Computed values

formula, space group, method, density of states within about 0.4 eV of the Fermi level [states/eV per atom], spin polarisation near the Fermi level [%], largest spin moment on one atom [μB]
CuPtF6, R-3, PBEsol, 0.395, -81.73, 0.660